DFT results

Formula, Symmetry, System, expt., Method, Result
Ti4N5, "I4/m, No. 87", -, -, r²SCAN, mass density 4.743 g/cm3; average nearest-neighbor distance 2.037 Å; lattice parameter a 6.661 Å; unit-cell parameter c 4.127 Å; N-site bond distance averaged over the first neighbor shell 2.077 Å
Al4AsN3, "P3m1, No. 156", -, -, GGA-PBEsol, mass density 3.554 g/cm3; average nearest-neighbor distance 1.961 Å; lattice parameter a 3.053 Å; unit-cell parameter c 13.02 Å; average distance from the N site to its 4 nearest neighbors 1.880 Å
Ca2SiGe3O10, "P-1, No. 2", -, -, r²SCAN, mass density 4.610 g/cm3; average nearest-neighbor distance 1.820 Å; lattice parameter a 5.381 Å; lattice parameter b 5.447 Å; unit-cell parameter c 6.775 Å; average distance from Ge to its 4 nearest neighbors 1.789 Å
Al2Cu, Pmmm, -, "Al2Cu (θ, tetragonal, I4/mcm): density 4.34 g/cm³", r²SCAN, mass density 4.564 g/cm3
Y4Te3Se2S2, "C2, No. 5", -, -, r²SCAN, mass density 4.990 g/cm3; average nearest-neighbor distance 2.788 Å; lattice parameter a 6.890 Å; lattice parameter b 13.94 Å; unit-cell parameter c 6.879 Å; lattice angle β of the conventional cell 104.6 °
Ga3B2P5, "Imm2, No. 44", -, -, HSE, mass density 3.891 g/cm3; average nearest-neighbor distance 2.112 Å; lattice parameter a 3.567 Å; lattice parameter b 18.23 Å; unit-cell parameter c 5.062 Å; average distance from Ga to its 4 nearest neighbors 2.320 Å
MnSTe, "F-43m, No. 216", -, -, r²SCAN, mass density 6.147 g/cm3; average nearest-neighbor distance 2.355 Å; lattice parameter a 9.752 Å; average distance from the Mn site to its 3 nearest neighbors 2.176 Å
zinc blende gallium antimonide, -, +3% biaxial strain in the (110) plane, "unstrained GaSb (cubic, F-43m): density 5.61 g/cm³", r²SCAN, mass density 5.269 g/cm3; average nearest-neighbor distance 2.678 Å; shortest Ga nearest-neighbour distance 2.678 Å; distance from Ga to its farthest first-shell neighbor 2.717 Å; relative change in the (110) interplanar spacing -1.323 %
BeRbSb, "P-6m2, No. 187", -, -, r²SCAN, mass density 4.001 g/cm3; average nearest-neighbor distance 2.893 Å; lattice parameter a 4.241 Å; unit-cell parameter c 5.762 Å; average distance from the Sb site to its 3 nearest neighbors 2.449 Å
NiAuBaAs2, "I-4m2, No. 119", -, -, r²SCAN, mass density 8.218 g/cm3; average nearest-neighbor distance 2.708 Å; lattice parameter a 4.301 Å; unit-cell parameter c 11.86 Å; average distance from the Au site to its 4 nearest neighbors 2.520 Å
Cu4Ag5, "I4/mmm, No. 139", -, -, r²SCAN, mass density 9.918 g/cm3; average nearest-neighbor distance 2.663 Å; unit-cell parameter c 3.646 Å
WTi, "Cmmm, No. 65", -, -, r²SCAN, mass density 11.98 g/cm3; average nearest-neighbor distance 2.741 Å; lattice parameter a 3.174 Å; lattice parameter b 4.525 Å; unit-cell parameter c 4.470 Å; average distance from the Ti site to its 8 nearest neighbors 2.752 Å
RuMoW2, "Fm-3m, No. 225", -, -, r²SCAN, mass density 15.34 g/cm3; average nearest-neighbor distance 2.708 Å; lattice parameter a 6.254 Å; average distance from the W site to its 8 nearest neighbors 2.708 Å
Ag8Pd, "I4/mmm, No. 139", -, -, r²SCAN, mass density 10.55 g/cm3; average nearest-neighbor distance 2.868 Å
Zn6CdSe7, "R3m, No. 160", -, -, GGA-PBEsol, mass density 5.425 g/cm3; average nearest-neighbor distance 2.449 Å; lattice parameter a 4.022 Å; unit-cell parameter c 69.33 Å; average distance from the Se site to its 4 nearest neighbors 2.469 Å
PtSr4, "P2/m, No. 10", -, -, GGA-PBEsol, mass density 4.154 g/cm3; average nearest-neighbor distance 2.932 Å; lattice parameter a 6.958 Å; lattice parameter b 4.374 Å; unit-cell parameter c 7.166 Å; lattice angle β of the conventional cell 91.03 °
ZnCdMg2Te4, "R3m, No. 160", -, -, r²SCAN, mass density 5.855 g/cm3; average nearest-neighbor distance 2.948 Å; lattice parameter a 4.188 Å; unit-cell parameter c 41.27 Å; average distance from the Te site to its 6 nearest neighbors 2.968 Å
Ga3Ni6Nb2Hf, "Immm, No. 71", -, -, GGA-PBEsol, mass density 9.767 g/cm3; average nearest-neighbor distance 2.539 Å; lattice parameter a 4.215 Å; lattice parameter b 5.918 Å; unit-cell parameter c 12.62 Å; average distance from Nb to its 8 nearest neighbors 2.544 Å
In3GaAs2Bi2, "Pmm2, No. 25", -, -, r²SCAN, mass density 6.435 g/cm3; average nearest-neighbor distance 2.664 Å; lattice parameter a 4.444 Å; lattice parameter b 8.962 Å; unit-cell parameter c 6.362 Å; average distance from the Bi site to its 4 nearest neighbors 2.830 Å
Al5P4As, I-4m2, -, -, r²SCAN, mass density 2.639 g/cm3; average nearest-neighbor distance 2.384 Å; lattice parameter a 3.902 Å; unit-cell parameter c 27.58 Å; average distance from the Al site to its 4 nearest neighbors 2.389 Å
Al3Pt, "Cmcm, No. 63", -, -, r²SCAN, mass density 7.681 g/cm3; average nearest-neighbor distance 2.667 Å; lattice parameter a 7.659 Å; lattice parameter b 8.040 Å; unit-cell parameter c 3.877 Å; average distance from the Pt site to its 12 nearest neighbors 2.786 Å
Al9CuRu2, "P-3m1, No. 164", -, -, r²SCAN, mass density 4.936 g/cm3; average nearest-neighbor distance 2.667 Å; lattice parameter a 5.405 Å; unit-cell parameter c 6.762 Å; average distance from the Ru site to its 12 nearest neighbors 2.715 Å
HfSc2O2, "Immm, No. 71", -, -, r²SCAN, mass density 7.351 g/cm3; average nearest-neighbor distance 2.181 Å; lattice parameter a 3.223 Å; lattice parameter b 4.313 Å; unit-cell parameter c 9.762 Å; average distance from the O site to its 6 nearest neighbors 2.225 Å
Al2In3P2As3, "R3m, No. 160", -, -, r²SCAN, mass density 4.537 g/cm3; average nearest-neighbor distance 2.498 Å; lattice parameter a 4.134 Å; unit-cell parameter c 50.84 Å; average distance from the As site to its 4 nearest neighbors 2.546 Å